Simulation summary

compound  system  method  remark  result
hydroxylated (101) face of α-cristobalite SiO2 with 4.9 OH nm⁻² present as single silanols  band of the bend of OH bonded to Si (mixed with the Si-O stretch of OH bonded to Si; motion of the slab's own bonds; one mode per cell) at the reacting site before the step O-SiMe3* + SiH2Cl2 → O-SiH2Cl* + SiMe3Cl (earlier: SiMe3(NMe2) binds at O-H and loses NMe2 as HNMe2), 1.6 nm² surface cell  PBEsol  not checked against measurements  surface-normal component of the infrared intensity per cell 5.2 km/mol
otherwise H-covered Si(001)-2×1, with its top layer of Ge  band of the antisymmetric Si-H stretch of SiH2 bonded to two Ge (one mode per cell) at the reacting site before the step SiH2* → Si* + H2(g) (bridging the two atoms of one dimer (Ge and Ge)), 2.4 nm² surface cell  PBEsol  not checked against measurements; rough, from few k-points  I_IR per cell (in-plane, x + y) 96 km/mol
β-Si3N4(10-10) surface terminated with 4.5 NH2 and 4.5 NH per nm²  band of the N-H stretch of NH bonded to two Si (2 modes per cell) at the reacting site before the step N-H* + Hf(NMe2)4 → N-Hf(NMe2)3* + HNMe2, 1.3 nm² surface cell  rev-vdW-DF2  not checked against measurements  surface-normal component of the infrared intensity per cell 6.2 km/mol